Calculated properties

TlPd3O4 in Fm-3m
functional: GW (G0W0@r2SCAN)
calculated least direct gap: 2.29 eV
calculated band gap with spin-orbit coupling: 1.78 eV
calculated least direct gap with spin-orbit coupling: 1.78 eV

Ag6CrSiO8 in I4_1/amd, temperature: 300 K
functional: r²SCAN
median free path (heat carriers): 9.9 nm

dolomite-type BaTi(BO3)2, Nb_Ti, in the growth regime where the defect forms most readily
functional: r2SCAN with HSE06 band edges
remark: further charges may be stable; The perfect crystal gains by a distortion that a defect or a carrier set off in another calculation, so it is probably unstable at 0 K, and these numbers are for the undistorted form
formation energy with Fermi level in mid gap: -1.11 eV

Ag4CdSi2S7 in Cc, hole carriers
functional: HSE06 with spin–orbit coupling
Seebeck coefficient at 600 K (doping 1e+21 per cm³): 58 μV/K

Bi2WO6 in P4_2/mnm
functional: HSE06 with spin–orbit coupling
undoped Seebeck coefficient (a, 900 K): -682 μV/K
undoped Seebeck coefficient (c, 900 K): 781 μV/K

Bi7Nb3O18 in P1, W_Nb, Wyckoff position 1a at (0.83, 0.64, 0.79), chemical potentials most favourable to the defect
functional: r2SCAN with HSE06 band edges
remark: further charges may be stable
formation energy with Fermi level in mid gap: -0.24 eV

interface between Ti0.8Hf0.2O2 and single-layer WS2
functional: r²SCAN
remark: a learned potential made the glass; this method failed its lab check
insulator density: 4.379 g/cm³
insulator's optical permittivity: 4.513

BaLa5 in P4/mmm
functional: r²SCAN
volume: 42.1 Å³/atom

R3c BiAlO3(11-20)/P4_2/mnm MgF2(100) heterojunction
functional: r2SCAN+rVV10 with HSE06 band edges
remark: this method missed its lab check
conduction offset (film less substrate): -2.69 eV

HgCdO2 in R-3m, Cd_i, in equilibrium with the host's decomposition products
functional: r2SCAN with HSE06 band edges
remark: further charges may be stable
formation energy with Fermi level in mid gap: 2.52 eV

TaNiRuIr in Pmmm, neutral Vac_Ni, Ni-rich limit
functional: r²SCAN
remark: ends as Ru on Ni's site, 4.7 Å from a vacancy of Ru
change of net moment: 0.0 μB

LaMgCo2Ge2 in P4mm
functional: r²SCAN
Curie Weiss temperature: 174 K

marshite (CuI), structure relaxed with r2SCAN+rVV10
functional: G0W0@HSE06
calculated band gap: 3.39 eV
measured: band gap 3.0 eV (approximate)

RbIrCl6 in R-3m, 193Ir Mössbauer spectrum
functional: r2SCAN+rVV10
quadrupole splitting (Ir): -5.09 mm/s
field gradient Vzz (Ir): -33.0 ×10²¹ V/m²
field gradient's asymmetry (Ir): 0.00

Mg4Au5Sb in P4/mmm
functional: r²SCAN
elastic constant (C44): 26.1 GPa

Cr(O2)F4 in P-1
functional: r2SCAN with spin–orbit coupling
orbital moments (spins along [0.16 −0.57 1], Cr): -0.054 μB

BiHfIrO6 in P-31c
functional: r²SCAN
field gradient Vzz (Hf): 11.5 ×10²¹ V/m²

Ba2P7I in P21/m
functional: r2SCAN+rVV10 and r2SCAN
hole polaron mass: 1.5 m_e

BiInO4 in P2/c, hole carriers
functional: HSE06 with spin–orbit coupling
highest power factor over relaxation time (300 K): 25 ×10¹⁰ W/(m K² s)
highest power factor over relaxation time (600 K): 36 ×10¹⁰ W/(m K² s)
highest power factor over relaxation time (900 K): 39 ×10¹⁰ W/(m K² s)

1L-Bi2Se3/1L-phosphorene
functional: HSE06 with a spin-orbit shift
remark: unreliable, as it has next to no gap
calculated lower sheet's gap: 1.554 eV
calculated upper sheet's gap: 0.792 eV

Ni2Ir in C2/m
functional: r²SCAN
field gradient Vzz (Ir): -2.70 ×10²¹ V/m²
field gradient's asymmetry (Ir): 0.47
quadrupole coupling size (Ir): 53.3 MHz
highest NQR line (Ir): 27.6 MHz

1L-BiTeBr/1L-phosphorene
functional: HSE06 with a spin-orbit shift
remark: unreliable, as it has next to no gap
calculated lower sheet's gap: 1.554 eV
calculated upper sheet's gap: 1.226 eV

Fr3MoCl6 in P-31c
functional: r2SCAN with spin–orbit coupling
orbital moments (spins along c, Cl): 0.002 μB
orbital moments (spins along [1 −1 0], Cl): 0.002 μB

interface between Al0.9Ca0.1O1.45 and GaN
functional: r²SCAN
remark: a learned potential made the glass
insulator density: 2.934 g/cm³
insulator's optical permittivity: 2.705